DFT results

| Formula | Theory | Remark | Thermodynamic energy threshold E_thr at 0 K [eV] |
|---|---|---|---|
| dissociative ionization of gaseous CrO₂(OH) into CrO(OH) + O⁺ + 2 e⁻ by electron impact | r2SCAN-D4//ωB97X-D3(BJ) | not checked against measurements; the double hybrid and the other functionals disagree | 18.95 |